Simulation summary

Calculations on neutral V(Sn) (site 1 of 3) in Sn3GeO8 in Cm (36-atom simulation cell, with respect to the elemental phases) with HSE06 (remark: doubtful: it includes the strain energy of another functional's geometry) yield a ΔEf of 12.19 eV.
Calculations on Ti(Sc) in Ba2Sc2O5 in P4/mmm (site fraction 1/8) with DSH yield a calculated largest energy gap near the Fermi level of 2.770 eV and a calculated E_LUMO − E_HOMO of 0.000 eV.
Calculations on TaSi2 in P3112 with LDA yield an electronic DOS in a window of about ±0.4 eV centered on the Fermi energy of 0.300 states/eV per atom.
With r²SCAN, we obtain for As(Te) (site 2 of 3) in Hg3Zn2Te5 in F222 (site fraction 1/15) a substitution energy of 1.02 eV.
With PBEsol, we obtain for neutral Pd(Ge) in Pd2Ge in I4/mmm (in the palladium-rich limit, using a cell of 24 atoms) a ΔEf of 0.91 eV.
Calculations on As(P) (3-fold site) in Mg3Cu2Zn2P4 in P-3m1 (site fraction 1/12) with HSE06 yield an electronic DOS in a window of about ±0.4 eV centered on the Fermi energy of 0.018 states/eV per atom.
Calculations on Si substituting for Sb (next to 2 Al and 2 In) in InGaAl3Sb5 in P1 (1 in 15) with HSE06 yield a calculated largest energy gap near the Fermi level of 1.224 eV and a calculated E_LUMO − E_HOMO of 0.000 eV.
Calculations on Sc2NiAs in Amm2 with MACE-MPA-0 (machine-learned potential) yield a cell volume per atom of 17.8 Å³/atom.
With HSE06+D3, we obtain for a two-dimensional (2D) nanosheet of ZrOTe in P4/nmm (1-layer slab) a mean nearest-neighbour (NN) spacing of 2.467 angstrom, a thickness between the outermost atoms of 5.720 angstrom and a unit cell dimension a of 3.626 angstrom.
Calculations on Ta4NbW5 in P4/mmm with PBEsol (remark: without LO-TO splitting) yield a maximum zone-center phonon frequency (no LO-TO splitting) of 245 cm⁻¹.
With MACE-MPA-0 (machine-learned potential), we obtain for neutral V(Hg) (next to 1 Se and 3 Te) in Hg2Zn5Se2Te5 in P1 (28-atom simulation cell, with respect to the elemental phases) a ΔEf of 0.79 eV.
With r²SCAN, we obtain for Sn6Te3Se2 in C2/m an average distance from Se to its 6 nearest neighbors of 3.049 angstrom and an average distance from Te to its 6 nearest neighbors of 3.162 angstrom.
With PBEsol, we obtain for a neutral Zr vacancy (next to 1 N) in Zr2Nb2CN in P4mm (24-atom cell) an electronic DOS in a window of about ±0.4 eV centered on the Fermi energy of 0.763 states/eV per atom.
Calculations on the (100) surface of Ti2Al5 in C2/m (5.7 Å film) with r²SCAN yield a specific surface energy of 1.95 J/m2.
Calculations on Sn(Al) (site 1 of 3) in Sr2MgIn3Al4 in P-4m2 (site fraction 1/16) with HSE06 yield an electronic DOS in a window of about ±0.4 eV centered on the Fermi energy of 0.227 states/eV per atom.
Calculations on Ru(Fe) (site 1 of 2) in Fe6AlGe in P-6m2 (site fraction 1/18) with HISS yield an electronic DOS in a window of about ±0.4 eV centered on the Fermi energy of 0.285 states/eV per atom, a degree of spin polarisation around EF of -18.34 %, a total magnetization of the cell of 49.08 μ_B and a highest spin moment of any atom of 3.079 μ_B.
Calculations on RhCo2NiAg2 in P1 with PET-OMat-S (machine-learned potential) yield a transverse acoustic velocity vT in polycrystalline form of 2.245 km/s and a θD from elastic constants of 312.5 K.
With PBEsol, we obtain for neutral P(As) in Al6P2AsSb3 in P3m1 (48-atom simulation cell, with respect to the elemental phases) a ΔEf of -0.14 eV.
With r²SCAN, we obtain for neutral V(B) (3-fold site) in CsB3H8 in Cmcm (periodic cell with 72 atoms) a total magnetization of the cell of 1.001 μ_B and a highest spin moment of any atom of 0.214 μ_B.
With r²SCAN+D3(BJ), we obtain for a two-dimensional (2D) nanosheet of Hf3TiS3Se5 an EA of 5.41 eV.
Calculations on Te substituting for P (site 1 of 2) in In2NP in P3m1 (1 in 8) with PBEsol yield a substitution energy of 0.45 eV.
With PBEsol, we obtain for the (010) surface plane of Zn5S3Se2 in Imm2 (d_slab = 9.7 Å) an EA of 3.76 eV.
With HSE06, we obtain for the (010) surface plane of Ag2Al in P21/m (d_slab = 6.0 Å) (remark: doubtful: it includes the strain energy of another functional's geometry) a specific surface energy of 0.95 J/m2.
With PET-OMat-S (machine-learned potential), we obtain for Co4In4Sn2BiSb in Pm a formation energy of 0.04 eV atom⁻¹.
Calculations on the (110) surface plane of Zr2RuPd in P4/mmm (d_slab = 9.1 Å) with v2-sregTM yield an electronic DOS in a window of about ±0.2 eV centered on the Fermi energy of 0.846 states/eV per atom.
With PBEsol, we obtain for Ti3Cu2Ga in P4/mmm a cell volume per atom of 14.2 Å³/atom.
With r²SCAN+rVV10, we obtain for Pd25Ge9 in P-3 a formation energy of -0.46 eV atom⁻¹.
With mBEEF, we obtain for a (11-20) surface slab of PdSnSe2 (with a thickness of about 8 Å, orientation given in the ordered crystal's own axes) a calculated Eg of 0.00 eV.
Calculations on the (101) surface of Ta5VMo4 in P4/mmm (9.4 Å film) with r²SCAN yield an E_vac − EF of 3.81 eV.
With PBEsol, we obtain for the (100) surface plane of NaFeP in P4/nmm (d_slab = 11.3 Å) a specific surface energy of 1.32 J/m2.
With HSE06, we obtain for the (001) surface plane of In5As3Sb2 in C2/m (d_slab = 13.1 Å) (remark: doubtful: it includes the strain energy of another functional's geometry) a specific surface energy of 0.26 J/m2.
With HSE06, we obtain for In(Pd) (site 2 of 4) in HfPd9Zn2 in P4/mmm (site fraction 1/36) (remark: doubtful: it includes the strain energy of another functional's geometry) a substitution energy of -1.98 eV.